DFT results

4H-silicon carbide, Nb_C center, 4H structure, niobium relaxes away from the quasi-cubic carbon site, net charge +2, 1 electron unpaired, 1 × 10^20 defects/cm^3, ignoring scattering by free carriers by r2SCAN + T-matrix and Boltzmann transport (remark: this method missed its lab check on dopants that give free carriers; leaves out scattering by the defect's spin or reorientation) → mean inverse phonon lifetime at 2 THz from the defect mass difference alone 0.72 ns⁻¹, mean inverse phonon lifetime at 3 THz from the defect mass difference alone 5.0 ns⁻¹, mean inverse phonon lifetime at 4 THz from the defect mass difference alone 28 ns⁻¹, mean inverse phonon lifetime at 6 THz from the defect mass difference alone 360 ns⁻¹, mean inverse phonon lifetime at 8 THz from the defect mass difference alone 96 ns⁻¹, mean inverse phonon lifetime at 12 THz from the defect mass difference alone 71 ns⁻¹
ZB indium phosphide, Sn_P center, 1×10²⁰ cm⁻³ of defects in the -1 charge state, neglecting phonon-carrier scattering by HSE06 (partly with r2SCAN force constants) + T-matrix and Boltzmann transport (remark: the same calculation in r2SCAN missed its lab check on dopants that give free carriers) → mean inverse phonon lifetime at 0.5 THz from the defect mass difference alone 0.028 ns⁻¹, mean inverse phonon lifetime at 1 THz from the defect mass difference alone 0.68 ns⁻¹, mean inverse phonon lifetime at 1.5 THz from the defect mass difference alone 9.3 ns⁻¹, mean inverse phonon lifetime at 2 THz from the defect mass difference alone 19 ns⁻¹, mean inverse phonon lifetime at 3 THz from the defect mass difference alone 7.4 ns⁻¹
B3 aluminum phosphide, O_P center, 1E20 defects/cm3 of charge +1, O relaxes away from the ideal site, phonon scattering by carriers not included by HSE06 (partly with r2SCAN force constants) + T-matrix and Boltzmann transport (remark: the same calculation in r2SCAN missed its lab check on dopants that give free carriers) → mean inverse phonon lifetime at 1 THz from the defect mass difference alone 0.010 ns⁻¹, mean inverse phonon lifetime at 1.5 THz from the defect mass difference alone 0.054 ns⁻¹, mean inverse phonon lifetime at 2 THz from the defect mass difference alone 0.18 ns⁻¹, mean inverse phonon lifetime at 3 THz from the defect mass difference alone 1.2 ns⁻¹, mean inverse phonon lifetime at 4 THz from the defect mass difference alone 5.9 ns⁻¹, mean inverse phonon lifetime at 6 THz from the defect mass difference alone 15 ns⁻¹
sapphire (alumina), Mo_Al center, 1×10^20 uncharged defects per cm³, each with 3 unpaired electrons by HSE06 (partly with r2SCAN force constants) + T-matrix and Boltzmann transport (remark: the same calculation in r2SCAN missed its lab check; leaves out scattering by the defect's spin or reorientation) → mean inverse phonon lifetime at 2 THz from the defect mass difference alone 0.61 ns⁻¹, mean inverse phonon lifetime at 3 THz from the defect mass difference alone 4.7 ns⁻¹, mean inverse phonon lifetime at 4 THz from the defect mass difference alone 32 ns⁻¹, mean inverse phonon lifetime at 6 THz from the defect mass difference alone 190 ns⁻¹, mean inverse phonon lifetime at 8 THz from the defect mass difference alone 80 ns⁻¹, mean inverse phonon lifetime at 12 THz from the defect mass difference alone 41 ns⁻¹
α-germanium, As_Ge center, 1×10²⁰ cm⁻³ of defects in the +1 charge state, neglecting phonon-carrier scattering by r2SCAN + T-matrix and Boltzmann transport (remark: this method missed its lab check on dopants that give free carriers) → mean inverse phonon lifetime at 0.5 THz from the defect mass difference alone 1.1e-05 ns⁻¹, mean inverse phonon lifetime at 1 THz from the defect mass difference alone 0.00020 ns⁻¹, mean inverse phonon lifetime at 1.5 THz from the defect mass difference alone 0.0014 ns⁻¹, mean inverse phonon lifetime at 2 THz from the defect mass difference alone 0.012 ns⁻¹, mean inverse phonon lifetime at 3 THz from the defect mass difference alone 0.033 ns⁻¹, mean inverse phonon lifetime at 4 THz from the defect mass difference alone 0.014 ns⁻¹
rhombohedral indium gallium zinc oxide [R3m], Sb_Zn center, ordered structure, +1 charge state, defect concentration 1×10²⁰ cm⁻³, electron-phonon scattering neglected by r2SCAN + T-matrix and Boltzmann transport (remark: this method missed its lab check on dopants that give free carriers; the real, disordered material conducts heat much less well) → mean inverse phonon lifetime at 0.5 THz from the defect mass difference alone 0.0040 ns⁻¹, mean inverse phonon lifetime at 1 THz from the defect mass difference alone 0.075 ns⁻¹, mean inverse phonon lifetime at 1.5 THz from the defect mass difference alone 0.52 ns⁻¹, mean inverse phonon lifetime at 2 THz from the defect mass difference alone 3.3 ns⁻¹, mean inverse phonon lifetime at 3 THz from the defect mass difference alone 30 ns⁻¹, mean inverse phonon lifetime at 4 THz from the defect mass difference alone 37 ns⁻¹
BN [F-43m], P on B's site, neutral, 1e20 defects/cm³ by PBEsol (partly with r2SCAN force constants) + T-matrix and Boltzmann transport (remark: the same calculation in r2SCAN missed its lab check; from a small supercell, whose images affect the defect strongly) → mean inverse phonon lifetime at 3 THz from the defect mass difference alone 0.065 ns⁻¹, mean inverse phonon lifetime at 4 THz from the defect mass difference alone 0.23 ns⁻¹, mean inverse phonon lifetime at 6 THz from the defect mass difference alone 1.5 ns⁻¹, mean inverse phonon lifetime at 8 THz from the defect mass difference alone 7.4 ns⁻¹, mean inverse phonon lifetime at 12 THz from the defect mass difference alone 120 ns⁻¹, mean inverse phonon lifetime at 16 THz from the defect mass difference alone 79 ns⁻¹
wurtzite beryllium oxide [P6_3mc], Ga_Be center, 1×10²⁰ cm⁻³ of defects in the +1 charge state, neglecting phonon-carrier scattering by PBEsol (partly with r2SCAN force constants) + T-matrix and Boltzmann transport (remark: the same calculation in r2SCAN missed its lab check on dopants that give free carriers) → mean inverse phonon lifetime at 3 THz from the defect mass difference alone 4.3 ns⁻¹, mean inverse phonon lifetime at 4 THz from the defect mass difference alone 26 ns⁻¹, mean inverse phonon lifetime at 6 THz from the defect mass difference alone 360 ns⁻¹, mean inverse phonon lifetime at 8 THz from the defect mass difference alone 92 ns⁻¹, mean inverse phonon lifetime at 12 THz from the defect mass difference alone 56 ns⁻¹, mean inverse phonon lifetime at 16 THz from the defect mass difference alone 74 ns⁻¹
diamond (carbon), Ni_C center, 1 × 10^20 defects per cm^3, each with charge -1 and 3 unpaired electrons, no phonon scattering by free carriers by HSE06 (partly with r2SCAN force constants) + T-matrix and Boltzmann transport (remark: the same calculation in r2SCAN missed its lab check on dopants that give free carriers; leaves out scattering by the defect's spin or reorientation; from a small supercell, whose images affect the defect strongly) → mean inverse phonon lifetime at 4 THz from the defect mass difference alone 0.77 ns⁻¹, mean inverse phonon lifetime at 6 THz from the defect mass difference alone 5.8 ns⁻¹, mean inverse phonon lifetime at 8 THz from the defect mass difference alone 37 ns⁻¹, mean inverse phonon lifetime at 12 THz from the defect mass difference alone 370 ns⁻¹, mean inverse phonon lifetime at 16 THz from the defect mass difference alone 91 ns⁻¹, mean inverse phonon lifetime at 24 THz from the defect mass difference alone 74 ns⁻¹
zincblende indium arsenide [F-43m], B_As center, 1×10²⁰ cm⁻³ of defects in the -2 charge state, neglecting phonon-carrier scattering by r2SCAN + T-matrix and Boltzmann transport (remark: this method missed its lab check on dopants that give free carriers; the host's gap nearly or wholly closes in this functional) → mean inverse phonon lifetime at 0.5 THz from the defect mass difference alone 0.019 ns⁻¹, mean inverse phonon lifetime at 1 THz from the defect mass difference alone 0.39 ns⁻¹, mean inverse phonon lifetime at 1.5 THz from the defect mass difference alone 4.2 ns⁻¹, mean inverse phonon lifetime at 2 THz from the defect mass difference alone 8.8 ns⁻¹
wurtzite zinc oxide, C_Zn center, 1E20 defects/cm3 of charge +2, C relaxes away from the ideal site, phonon scattering by carriers not included by HSE06 (partly with r2SCAN force constants) + T-matrix and Boltzmann transport (remark: the same calculation in r2SCAN missed its lab check on dopants that give free carriers; the longest shear waves are probably too slow; rough, as an atom is too loosely held to be harmonic) → mean inverse phonon lifetime at 0.5 THz from the defect mass difference alone 0.0070 ns⁻¹, mean inverse phonon lifetime at 1 THz from the defect mass difference alone 0.099 ns⁻¹
beta-silicon nitride [P6_3/m], H_N center, threefold-axis N (2c) replaced by H at 1x10^20 cm^-3, charge-neutral, relaxed away from the ideal substitutional position by r2SCAN + T-matrix and Boltzmann transport (remark: this method missed its lab check; this method makes the pure crystal's conductivity far too high; rough, as an atom is too loosely held to be harmonic) → mean inverse phonon lifetime at 2 THz from the defect mass difference alone 0.026 ns⁻¹, mean inverse phonon lifetime at 3 THz from the defect mass difference alone 0.17 ns⁻¹, mean inverse phonon lifetime at 4 THz from the defect mass difference alone 0.33 ns⁻¹, mean inverse phonon lifetime at 6 THz from the defect mass difference alone 2.1 ns⁻¹, mean inverse phonon lifetime at 8 THz from the defect mass difference alone 9.1 ns⁻¹, mean inverse phonon lifetime at 12 THz from the defect mass difference alone 16 ns⁻¹
cubic magnesium oxide [Fm-3m], P_O center, 1×10²⁰ cm⁻³ of defects in the -1 charge state, neglecting phonon-carrier scattering by HSE06 (partly with r2SCAN force constants) + T-matrix and Boltzmann transport (remark: the same calculation in r2SCAN missed its lab check on dopants that give free carriers) → mean inverse phonon lifetime at 2 THz from the defect mass difference alone 0.034 ns⁻¹, mean inverse phonon lifetime at 3 THz from the defect mass difference alone 0.18 ns⁻¹, mean inverse phonon lifetime at 4 THz from the defect mass difference alone 0.60 ns⁻¹, mean inverse phonon lifetime at 6 THz from the defect mass difference alone 3.7 ns⁻¹, mean inverse phonon lifetime at 8 THz from the defect mass difference alone 8.7 ns⁻¹, mean inverse phonon lifetime at 12 THz from the defect mass difference alone 20 ns⁻¹
c-silicon, B_Si center, 1×10²⁰ cm⁻³ of defects in the -1 charge state, neglecting phonon-carrier scattering by r2SCAN + T-matrix and Boltzmann transport (remark: this method missed its lab check on dopants that give free carriers) → mean inverse phonon lifetime at 1 THz from the defect mass difference alone 0.0097 ns⁻¹, mean inverse phonon lifetime at 1.5 THz from the defect mass difference alone 0.050 ns⁻¹, mean inverse phonon lifetime at 2 THz from the defect mass difference alone 0.17 ns⁻¹, mean inverse phonon lifetime at 3 THz from the defect mass difference alone 1.1 ns⁻¹, mean inverse phonon lifetime at 4 THz from the defect mass difference alone 6.2 ns⁻¹, mean inverse phonon lifetime at 6 THz from the defect mass difference alone 25 ns⁻¹
zincblende gallium arsenide, F_As center, 1×10²⁰ cm⁻³ neutral defects, fluorine relaxed off-site into a vacancy–interstitial-like configuration by r2SCAN + T-matrix and Boltzmann transport (remark: this method missed its lab check) → mean inverse phonon lifetime at 0.5 THz from the defect mass difference alone 0.0068 ns⁻¹, mean inverse phonon lifetime at 1 THz from the defect mass difference alone 0.12 ns⁻¹, mean inverse phonon lifetime at 1.5 THz from the defect mass difference alone 0.69 ns⁻¹, mean inverse phonon lifetime at 2 THz from the defect mass difference alone 3.7 ns⁻¹, mean inverse phonon lifetime at 3 THz from the defect mass difference alone 17 ns⁻¹, mean inverse phonon lifetime at 4 THz from the defect mass difference alone 5.7 ns⁻¹
zincblende aluminum antimonide, C_Sb center, 1×10²⁰ cm⁻³ of defects in the -1 charge state, neglecting phonon-carrier scattering by HSE06 (partly with r2SCAN force constants) + T-matrix and Boltzmann transport (remark: the same calculation in r2SCAN missed its lab check on dopants that give free carriers) → mean inverse phonon lifetime at 0.5 THz from the defect mass difference alone 0.048 ns⁻¹, mean inverse phonon lifetime at 1 THz from the defect mass difference alone 0.75 ns⁻¹, mean inverse phonon lifetime at 1.5 THz from the defect mass difference alone 4.1 ns⁻¹, mean inverse phonon lifetime at 2 THz from the defect mass difference alone 16 ns⁻¹, mean inverse phonon lifetime at 3 THz from the defect mass difference alone 72 ns⁻¹
cubic BAs [F-43m], Sn on As's site, charge -1, no free-carrier scattering, 1e20 defects/cm³ by r2SCAN + T-matrix and Boltzmann transport (remark: this method missed its lab check on dopants that give free carriers) → mean inverse phonon lifetime at 1.5 THz from the defect mass difference alone 0.088 ns⁻¹, mean inverse phonon lifetime at 2 THz from the defect mass difference alone 0.32 ns⁻¹, mean inverse phonon lifetime at 3 THz from the defect mass difference alone 2.9 ns⁻¹, mean inverse phonon lifetime at 4 THz from the defect mass difference alone 26 ns⁻¹, mean inverse phonon lifetime at 6 THz from the defect mass difference alone 26 ns⁻¹, mean inverse phonon lifetime at 8 THz from the defect mass difference alone 26 ns⁻¹
zinc-blende GaSb [F-43m], H on Sb's site, charge -2, H relaxed off the site, like an interstitial beside a vacancy, no free-carrier scattering, 1e20 defects/cm³ by HSE06 (partly with r2SCAN force constants) + T-matrix and Boltzmann transport (remark: the same calculation in r2SCAN missed its lab check on dopants that give free carriers; from a small supercell, whose images affect the defect strongly; rough, as an atom is too loosely held to be harmonic) → mean inverse phonon lifetime at 0.5 THz from the defect mass difference alone 0.046 ns⁻¹, mean inverse phonon lifetime at 1 THz from the defect mass difference alone 0.74 ns⁻¹, mean inverse phonon lifetime at 1.5 THz from the defect mass difference alone 5.8 ns⁻¹, mean inverse phonon lifetime at 2 THz from the defect mass difference alone 25 ns⁻¹, mean inverse phonon lifetime at 3 THz from the defect mass difference alone 70 ns⁻¹
zincblende aluminum arsenide, B_Al center, charge q = 0, n_def = 1×10²⁰ cm⁻³ by PBEsol (partly with r2SCAN force constants) + T-matrix and Boltzmann transport (remark: the same calculation in r2SCAN missed its lab check) → mean inverse phonon lifetime at 0.5 THz from the defect mass difference alone 0.00091 ns⁻¹, mean inverse phonon lifetime at 1 THz from the defect mass difference alone 0.016 ns⁻¹, mean inverse phonon lifetime at 1.5 THz from the defect mass difference alone 0.10 ns⁻¹, mean inverse phonon lifetime at 2 THz from the defect mass difference alone 0.54 ns⁻¹, mean inverse phonon lifetime at 3 THz from the defect mass difference alone 4.6 ns⁻¹, mean inverse phonon lifetime at 4 THz from the defect mass difference alone 5.7 ns⁻¹
α-Ga2O3 [R-3c], H on O's site, charge +1, no free-carrier scattering, 1e20 defects/cm³ by HSE06 (partly with r2SCAN force constants) + T-matrix and Boltzmann transport (remark: the same calculation in r2SCAN missed its lab check on dopants that give free carriers) → mean inverse phonon lifetime at 1.5 THz from the defect mass difference alone 0.0097 ns⁻¹, mean inverse phonon lifetime at 2 THz from the defect mass difference alone 0.028 ns⁻¹, mean inverse phonon lifetime at 3 THz from the defect mass difference alone 0.12 ns⁻¹, mean inverse phonon lifetime at 4 THz from the defect mass difference alone 0.25 ns⁻¹, mean inverse phonon lifetime at 6 THz from the defect mass difference alone 0.19 ns⁻¹, mean inverse phonon lifetime at 8 THz from the defect mass difference alone 1.4 ns⁻¹
wurtzite AlN [P63mc], Bi on Al's site, neutral, 1e20 defects/cm³ by HSE06 (partly with r2SCAN force constants) + T-matrix and Boltzmann transport (remark: the same calculation in r2SCAN missed its lab check) → mean inverse phonon lifetime at 2 THz from the defect mass difference alone 11 ns⁻¹, mean inverse phonon lifetime at 3 THz from the defect mass difference alone 270 ns⁻¹, mean inverse phonon lifetime at 4 THz from the defect mass difference alone 430 ns⁻¹, mean inverse phonon lifetime at 6 THz from the defect mass difference alone 79 ns⁻¹, mean inverse phonon lifetime at 8 THz from the defect mass difference alone 57 ns⁻¹, mean inverse phonon lifetime at 12 THz from the defect mass difference alone 77 ns⁻¹
monoclinic zirconia [P2_1/c], H_O center, 1×10²⁰ defects per cm³ on 3-coordinated O sites, each of charge +1, excluding phonon scattering by free carriers by r2SCAN + T-matrix and Boltzmann transport (remark: this method missed its lab check on dopants that give free carriers; the host's anharmonic force constants fit less well than usual) → mean inverse phonon lifetime at 1.5 THz from the defect mass difference alone 0.016 ns⁻¹, mean inverse phonon lifetime at 2 THz from the defect mass difference alone 0.050 ns⁻¹, mean inverse phonon lifetime at 3 THz from the defect mass difference alone 0.32 ns⁻¹, mean inverse phonon lifetime at 4 THz from the defect mass difference alone 3.5 ns⁻¹, mean inverse phonon lifetime at 6 THz from the defect mass difference alone 9.7 ns⁻¹, mean inverse phonon lifetime at 8 THz from the defect mass difference alone 24 ns⁻¹
baddeleyite-type hafnium oxide, As_Hf center, 1×10²⁰ cm⁻³ of defects in the -1 charge state, neglecting phonon-carrier scattering by r2SCAN + T-matrix and Boltzmann transport (remark: this method missed its lab check on dopants that give free carriers; the host's anharmonic force constants fit less well than usual) → mean inverse phonon lifetime at 1.5 THz from the defect mass difference alone 0.37 ns⁻¹, mean inverse phonon lifetime at 2 THz from the defect mass difference alone 1.2 ns⁻¹, mean inverse phonon lifetime at 3 THz from the defect mass difference alone 7.9 ns⁻¹, mean inverse phonon lifetime at 4 THz from the defect mass difference alone 30 ns⁻¹, mean inverse phonon lifetime at 6 THz from the defect mass difference alone 44 ns⁻¹, mean inverse phonon lifetime at 8 THz from the defect mass difference alone 46 ns⁻¹
zinc-blende GaP [F-43m], F on P's site, charge +2, F relaxed off the site, no free-carrier scattering, 1e20 defects/cm³ by r2SCAN + T-matrix and Boltzmann transport (remark: this method missed its lab check on dopants that give free carriers) → mean inverse phonon lifetime at 0.5 THz from the defect mass difference alone 0.00027 ns⁻¹, mean inverse phonon lifetime at 1 THz from the defect mass difference alone 0.0045 ns⁻¹, mean inverse phonon lifetime at 1.5 THz from the defect mass difference alone 0.025 ns⁻¹, mean inverse phonon lifetime at 2 THz from the defect mass difference alone 0.099 ns⁻¹, mean inverse phonon lifetime at 3 THz from the defect mass difference alone 0.95 ns⁻¹
hexagonal gallium nitride, As_Ga center, charge q = 0, n_def = 1×10²⁰ cm⁻³ by HSE06 (partly with r2SCAN force constants) + T-matrix and Boltzmann transport (remark: the same calculation in r2SCAN missed its lab check) → mean inverse phonon lifetime at 1 THz from the defect mass difference alone 0.00024 ns⁻¹, mean inverse phonon lifetime at 1.5 THz from the defect mass difference alone 0.0013 ns⁻¹, mean inverse phonon lifetime at 2 THz from the defect mass difference alone 0.0044 ns⁻¹, mean inverse phonon lifetime at 3 THz from the defect mass difference alone 0.029 ns⁻¹, mean inverse phonon lifetime at 4 THz from the defect mass difference alone 0.17 ns⁻¹, mean inverse phonon lifetime at 6 THz from the defect mass difference alone 0.74 ns⁻¹
c-boron phosphide, Cr_B center, 1×10^20 uncharged defects per cm³, each with 3 unpaired electrons by r2SCAN + T-matrix and Boltzmann transport (remark: this method missed its lab check; leaves out scattering by the defect's spin or reorientation; rough, as its electronic state depends on the k-points) → mean inverse phonon lifetime at 1.5 THz from the defect mass difference alone 0.065 ns⁻¹, mean inverse phonon lifetime at 2 THz from the defect mass difference alone 0.22 ns⁻¹, mean inverse phonon lifetime at 3 THz from the defect mass difference alone 1.4 ns⁻¹, mean inverse phonon lifetime at 4 THz from the defect mass difference alone 6.8 ns⁻¹, mean inverse phonon lifetime at 6 THz from the defect mass difference alone 130 ns⁻¹, mean inverse phonon lifetime at 8 THz from the defect mass difference alone 82 ns⁻¹